We ran PET-OMAD-S+D3(BJ) (machine-learned potential) on a neutral S vacancy ($\mathrm{V_{S}}$) (next to 4 Zn) in ordered Mg$_{0.25}$Zn$_{0.75}$S$_{0.5}$Se$_{0.5}$ (space group Pm, monoclinic) (32-atom cell, from the pure elements) and found that its formation energy E$_f$ is 3.88 eV.
We ran HISS on the (100) VAu surface (space group P2$_1$/m, monoclinic) (10.9 Å film) and found that its work function Φ is 4.05 eV.
When B-site Ga ($\mathrm{Ga_{B}}$) (site 1 of 3) in NbVMo$_2$B$_4$ (space group Amm2, orthorhombic) (1 in 12) is calculated with HSE06 hybrid DFT, the substitution energy E$_{sub}$ is 3.19 eV.
We ran DFT (PBEsol) on kotulskite (PdTe) (space group P63/mmc) and found that its density of states N(E) averaged over approximately E$_F$ ± 0.4 eV is 0.508 states/eV per atom.
When the (100) V$_2$Ni$_{13}$ surface (space group P$\bar{1}$, triclinic) (8.5 Å film) is calculated with HISS (remark: doubtful: it includes the strain energy of another functional's geometry), the γ$_{surf}$ is 2.49 J/m2.
When the (110) ordered Hf$_{0.8}$Ti$_{0.2}$Zn surface (space group P4/mmm, tetragonal) (9.1 Å film) is calculated with r2SCAN meta-GGA, the calculated band gap is 0.00 eV.
We ran SevenNet-0 (machine-learned potential) on Cd-site Ga ($\mathrm{Ga_{Cd}}$) (site 1 of 4) in Mg$_3$Cd$_4$S$_6$Se (space group Cm, monoclinic) (1 in 8) and found that its substitution energy E$_{sub}$ is -0.17 eV.
We ran WC on Si-site Cu ($\mathrm{Cu_{Si}}$) in Ta$_2$Si (space group I4/mcm, tetragonal) (1 in 8) (remark: doubtful: it includes the strain energy of another functional's geometry) and found that its substitution energy E$_{sub}$ is 1.33 eV.
We ran PET-OMat-S (machine-learned potential) on ordered CuTe$_{0.5}$Se$_{1.5}$ (space group Cc, monoclinic) and found that its K$_0$ is 36 GPa.
When the (11$\bar{2}$0) In$_2$Al$_2$NP$_3$ surface (space group P3m1, trigonal) (7.7 Å film) is calculated with r2SCAN meta-GGA, the average nearest-neighbor distance is 2.249 angstrom, the geometric slab thickness excluding atomic radii is 6.836 angstrom and the shortest nearest-neighbor distance is 2.058 angstrom.
We ran r2SCAN meta-GGA on the (001) Cu$_7$GaAl$_4$ surface (space group P$\bar{1}$, triclinic) (6.3 Å film) and found that its average nearest-neighbor distance is 2.554 angstrom, its geometric slab thickness excluding atomic radii is 4.500 angstrom and its shortest nearest-neighbor distance is 2.538 angstrom.
When Pt-site Zn ($\mathrm{Zn_{Pt}}$) in ThPt$_4$Ge$_{12}$ (space group Im$\bar{3}$, cubic) (1 in 8) is calculated with DFT (PBEsol), the density of states N(E) averaged over approximately E$_F$ ± 0.4 eV is 0.390 states/eV per atom.
We ran DFT-LDA on the (010) ordered Ga$_{0.2}$Al$_{0.8}$As$_{0.4}$Sb$_{0.6}$ surface (space group Cm, monoclinic) (8.4 Å film) and found that its ionization potential (IP) is 5.18 eV.
When the (100) KHBr$_2$ surface (space group I4/mcm, tetragonal) (7.3 Å film) is calculated with HSE06 hybrid DFT, the calculated band gap is 5.81 eV.
We ran rev-vdW-DF2 on Te-site As ($\mathrm{As_{Te}}$) (next to 1 Pt and 2 Sn) in SnPtS$_2$Te$_2$ (space group Pm, monoclinic) (1 in 8) and found that its calculated E$_{LUMO}$ − E$_{HOMO}$ is 0.000 eV.
We ran PET-OMat-S (machine-learned potential) on ordered MgSe$_{0.125}$Te$_{0.875}$ (space group Pmm2, orthorhombic) and found that its K$_0$ is 35 GPa.